Compound; Case; Functional; Remark; Result
2×1-reconstructed Si(001) with rebonded SB steps and no spectator adsorbates; reaction CH3* + H* → CH4(g) (recombinative desorption) at two neighbouring rebonded atoms at a step's foot (Si-CH3 and Si-H), 4.73 nm² surface cell; transition-state theory on r²SCAN+rVV10; "this method missed its lab check on barriers; a structure isn't fully relaxed; its electronic state is in doubt; the steps were kept buckled, though a level form with spins is lower in some methods"; "log10 k (k in s⁻¹) at 400 °C -7.5; log10 k (k in s⁻¹) at 600 °C -2.7; log10 k (k in s⁻¹) at 800 °C 0.3; log10 k (k in s⁻¹) at 1000 °C 2.4"
otherwise H-terminated Si(111); reaction CH3* + H* → CH4(g) (recombinative desorption) at two neighbouring top atoms (Si-CH3 and Ge-H), 1.15 nm² surface cell; transition-state theory on HSE06-D3(BJ)//r²SCAN+rVV10; "r2SCAN+rVV10 missed its lab check on barriers; a state with two lone dangling bonds may have a lower, spin-polarized form"; "log10 k (k in s⁻¹) at 400 °C -7.6; log10 k (k in s⁻¹) at 600 °C -2.8; log10 k (k in s⁻¹) at 800 °C 0.2; log10 k (k in s⁻¹) at 1000 °C 2.3"
amorphous SiO2 terminated with free OH groups at 1.4 per nm²; etch step (*O)3SiF + HF(g) + HF(g) → (*O)2SiF2 + *OH + HF(g) (HF breaking the Si-O back bond, with a second HF as the proton's relay), central Si with r(Si–F) = 1.58 Å and r(Si–O) = 1.63, 1.63, 1.65 Å before reaction, scissile bond 1.65 Å, A_cell = 1.45 nm²; transition-state theory on HSE06-D3(BJ)//r²SCAN+rVV10 with a ωB97M-V cluster correction; "r2SCAN+rVV10 missed its lab check on barriers; a lower adsorbed state, with the proton already passed, may exist; a lower path may exist; one patch of a glass that a learned potential made; one site of one small amorphous model; other bonds change too; the surface is metastable, as it has a lower form"; "base-10 logarithm of the first-order rate constant in s⁻¹ for reaction of the adsorbed reactant at 25 °C -6.7; base-10 logarithm of the first-order rate constant in s⁻¹ for reaction of the adsorbed reactant at 250 °C 1.5; base-10 logarithm of the first-order rate constant in s⁻¹ for reaction of the adsorbed reactant at 600 °C 5.8"
otherwise clean GaN(10-10) under +3.0% in-plane strain; reaction CH3* + H* → CH4(g) (recombinative desorption) at two bonded surface atoms (Ga-CH3 and N-H), 1.40 nm² surface cell; transition-state theory on HSE06-D3(BJ)//r²SCAN+rVV10; r2SCAN+rVV10 missed its lab check on barriers; "log10 k (k in s⁻¹) at 700 °C 1.5; log10 k (k in s⁻¹) at 900 °C 3.5; log10 k (k in s⁻¹) at 1100 °C 5.0"
clean (001) surface of germanium with 2×1 periodicity; reaction Sn (adatom) + Ge (top layer) → Sn (top layer) + Ge (adatom) (an adatom's exchange into the top layer), 2.56 nm² surface cell; transition-state theory on rev-vdW-DF2//r²SCAN+rVV10; "not checked against measurements; its electronic state is in doubt"; "log10 k (k in s⁻¹) at 300 °C 7.3; log10 k (k in s⁻¹) at 400 °C 8.0; log10 k (k in s⁻¹) at 500 °C 8.6"